At the r2SCAN+rVV10 level, Ca-Ti co-doped wurtzite GaN with 16.7% Ca and 16.7% Ti on the cation sites (stress-free, Ga₃₂Ca₈Ti₈N₄₈ SQS supercell, one configuration) (remark: not checked against measurements) shows a clamped static relative permittivity perpendicular to the c axis of 11.67 and a κ_33 (static, fixed strain) of 13.84.